DFT results

## tetragonal Ti2SnPb3O9 (P4mm, #99)
MACE-MPA-0 (machine-learned potential) results
remark: without LO-TO splitting
highest-frequency Γ mode without LO–TO splitting: 878 1/cm

## trigonal In2NSb (P3m1, #156)
CHGNet 0.3.0 (machine-learned potential) results
remark: doubtful: it relaxed to a cell whose proportions differ from the given one's by over 8%; without LO-TO splitting
highest-frequency Γ mode without LO–TO splitting: 284 1/cm

## Al2PAs (R3m)
MACE-MPA-0 (machine-learned potential) results
remark: without LO-TO splitting
highest-frequency Γ mode without LO–TO splitting: 396 1/cm

## trigonal K3Cl2Br (P-3m1, #164), -1% biaxial strain in the (0001) plane
GGA-PBE results
remark: without LO-TO splitting
highest-frequency Γ mode without LO–TO splitting: 126 1/cm

## trigonal Ge3Sb4 (P31c, #159)
PET-MAD-S 1.6 (machine-learned potential) results
remark: without LO-TO splitting
highest-frequency Γ mode without LO–TO splitting: 224 1/cm

## tetragonal ordered CuCl0.5I0.5 (P4mm, #99)
PBE+D3(BJ) results
remark: without LO-TO splitting
highest-frequency Γ mode without LO–TO splitting: 203 1/cm

## omeiite (OsAs2) (Pnnm, #58), +1% biaxial strain in the (010) plane
MACE-MPA-0 (machine-learned potential) results
remark: without LO-TO splitting
highest-frequency Γ mode without LO–TO splitting: 292 1/cm

## Sn3STe2 (P-3m1), +2% uniaxial strain along [0001], other dimensions held
GGA-PBE results
remark: without LO-TO splitting
highest-frequency Γ mode without LO–TO splitting: 167 1/cm